HSE06 hybrid DFT run on W3MoO12 (I4mm), -1.2% uniaxial strain along [100] (remark: doubtful) finished: extinction coefficient at 589 nm = 0.022
PET-MAD-S 1.6 (machine-learned potential) run on Ag1 Cl6 Fr2 (#225) finished: polycrystalline P-wave velocity = 2.769 km s⁻¹, polycrystalline transverse sound velocity = 1.264 km s⁻¹, Debye temperature Θ_D from the average sound velocity = 136.3 K